Calculated properties

When gaseous Ta(NtBu)Cl3⁺ (doublet, cation of: (tert-butylimido)trichlorotantalum) is calculated with ωB97X-D3(BJ), the Ta–N distance is 1.846 angstrom, the minimum Ta–Cl distance between central atom and ligand is 2.226 angstrom, the maximum Ta–Cl distance (central atom to ligand) is 2.233 angstrom, the min ∠Cl-Ta-Cl is 109 °, the largest ∠Cl–Ta–Cl is 114 ° and the minimum bond angle θ(Cl–Ta–N) is 106 °. When gaseous Ta(NtBu)H⁺ (doublet, cation of: (tert-butylimido)hydridotantalum) is calculated with ωB97X-D3(BJ), the Ta–N distance is 1.703 angstrom, the central atom–ligand distance d(Ta–H) is 1.743 angstrom and the H–Ta–N angle is 95 °.